DFT results

HSE06 gives a technetium-on-aluminum substitution (Tc_Al) in AlN (aluminum nitride) (charge -1, spin 5/2, about C3v symmetry, nucleus: N with 3 Al at 1.83 to 1.84 Å and 1 Tc at 2.15 Å, 2.15 Å from the atom with the most spin, mean of 3 alike) a smallest-magnitude principal value of the ¹⁴N hyperfine tensor of 1.81 MHz, an intermediate-magnitude principal value of the ¹⁴N hyperfine tensor of 2.03 MHz, a ¹⁴N HFC tensor principal value of greatest magnitude of 2.24 MHz and a part of the ¹⁴N hyperfine constant a_iso due to core-electron spin polarization of -1.20 MHz.